[TM] tetragonal ZrAuGa2 in P4/mmm, no. 123: average volume per atom = 17.2 Å³ per atom
[DFT (PBEsol)] tetragonal Nb2WMo in P4/mmm, no. 123: average volume per atom = 16.4 Å³ per atom
[DFT (PBEsol)] monoclinic Sc3In2YN6 in P2/m, no. 10: average volume per atom = 12.2 Å³ per atom
[HSE06 hybrid DFT] tetragonal BaAg2SiSe4 in I-42m, no. 121: average volume per atom = 26.5 Å³ per atom